Simulation summary

Task: estimate the r2SCAN + SOC result for p-type carriers in C₇H₆CuIN₄ (C2) (remark: The undoped crystal's own electrons and holes change the coefficient by 10 μV/K or more up to 10¹⁸ per cm³ at 900 K, and the second set's often at heavier doping and lower temperature too. Those values hang on the gap, and on giving electrons and holes the same relaxation time. r2SCAN usually makes a gap too narrow. HSE06 gives these bands a gap of 2.79 eV; The holes are so heavy that they may hop rather than move in bands, which the calculation assumes).
Answer: S (300 K, doping 1e+18 cm⁻³) 701 μV K⁻¹, S (300 K, doping 1e+19 cm⁻³) 502 μV K⁻¹, S (300 K, doping 1e+20 cm⁻³) 305 μV K⁻¹ and S (300 K, doping 1e+21 cm⁻³) 114 μV K⁻¹